First-principles data

With revPBE+D3(BJ), we obtain for the (11-20) surface of MgCdZn3S5 [R3m] (3.9 Å film) an E_vac − E_VBM of 6.1 eV.
Calculations on a two-dimensional structure of hexagonal boron nitride [P-6m2, #187] (1-layer-thick film) with LDA yield an E_vac − E_VBM of 6.1 eV.
Calculations on chalcopyrite copper aluminium disulphide(110) surface (3.7 Å thick film) with PBE yield an E_vac − E_VBM of 5.9 eV.
Calculations on a sheet of Bi2Sb2SeTe5 with PBE yield an E_vac − E_VBM of 5.1 eV.
With r²SCAN+D3(BJ), we obtain for a two-dimensional structure of diindium pentatelluride an E_vac − E_VBM of 5.2 eV.
With r²SCAN+D4, we obtain for monoclinic caustic soda(010) surface (8.4 Å thick film) an E_vac − E_VBM of 4.4 eV.
Calculations on a two-dimensional structure of monoclinic ordered Mg0.5Cd0.5Cl2 [C2/m, #12] (2L) with LDA (remark: doubtful: the cell isn't fully relaxed) yield an E_vac − E_VBM of 8.1 eV.
With r²SCAN+D4, we obtain for rhombohedral gallium sesquioxide(11-20) surface [R-3, #148] (7.6 Å thick film) an E_vac − E_VBM of 8.0 eV.
Calculations on orthorhombic ordered Sn0.5Si0.5O2(010) surface [Cmmm, #65] (6.4 Å thick film) with PBEsol yield an E_vac − E_VBM of 7.6 eV.
Calculations on orthorhombic Ba2CdAs2(100) surface [Cmc21, #36] (4.6 Å thick film) with r2SCAN yield an E_vac − E_VBM of 2.6 eV.
Calculations on orthorhombic GaAl2N3(100) surface [Cmc21, #36] (4.7 Å thick film) with PBEsol yield an E_vac − E_VBM of 5.5 eV.
Calculations on monoclinic ordered In0.75Ga0.25As(010) surface [Cm, #8] (6.3 Å thick film) with PBEsol yield an E_vac − E_VBM of 4.9 eV.